When monoclinic CdNiGe2O6 [C2/c, no. 15] is calculated with r²SCAN, the theoretical density is 5.87 g/cc, the formation energy with respect to competing phases is 13 meV atom⁻¹ and the cohesive energy of the solid is 4.66 eV atom⁻¹.
When triclinic Ca2PbSnSi2O10 [P-1, no. 2] is calculated with r²SCAN, the theoretical density is 5.11 g/cc, the formation energy with respect to competing phases is 13 meV atom⁻¹ and the cohesive energy of the solid is 5.57 eV atom⁻¹.
We ran r²SCAN on hexagonal Lu3YN4 [P63/mmc, no. 194] and found that its theoretical density is 8.71 g/cc, its formation energy with respect to competing phases is 118 meV atom⁻¹ and its cohesive energy of the solid is 6.46 eV atom⁻¹.
We ran BEEF-vdW on tetragonal Gd2Ge2O7 (gadolinium pyrogermanate) [P41212, no. 92] and found that its theoretical density is 6.12 g/cc. Measurements on Gd2Ge2O7 (phase not stated) find a density of 6.7 g/cm³.